First-principles data

formula & space group & case & theory & surface energy [J/m2] \\
\hline
(041) GdFeNi4 surface & No. 65 & - & r2SCAN meta-GGA & 2.1 \\
(321) SrAg9Zn2 surface & No. 141 & - & r2SCAN meta-GGA & 0.9 \\
(110) ordered Hg0.5Cd0.5S surface & No. 122 & - & r2SCAN+rVV10 & 0.5 \\
(10-11) lanthanum dialuminide surface & No. 191 & - & r2SCAN meta-GGA & 1.0 \\
(211) Nb3Al2N surface & No. 213 & - & r2SCAN meta-GGA & 2.3 \\
(001) SrPt4Si4 surface & No. 97 & - & r2SCAN meta-GGA & 1.1 \\
CuHf6N4 & P-3m1 & (01-14) surface & r2SCAN meta-GGA & 1.6 \\
(001) Hf3GaN surface & No. 63 & - & r2SCAN meta-GGA & 2.2 \\
(110) Sr2Al2O5 surface & No. 46 & - & r2SCAN meta-GGA & 1.3 \\
(100) TiNbSbO6 surface & No. 9 & - & r2SCAN meta-GGA & 0.6 \\
Y2Ni12Si7 & P-6 & (12-31) surface, no spin & r2SCAN meta-GGA & 1.8 \\
(10-1) Li3Ba2TaN4 surface & No. 15 & - & r2SCAN meta-GGA & 0.6 \\